Calculated properties

Rh→Al substitution (Rh in place of Al) at the Σ3 (112)[1-10] symmetric tilt GB in CsCl-structure RhAl, replacing Al at a distance of 1.3 Å from the grain-boundary plane, 0.87 nm² per antisite atom by r²SCAN (remark: not checked against measurements) => segregation energy from a substitutional site in bulk RhAl (negative if bound) -0.99 eV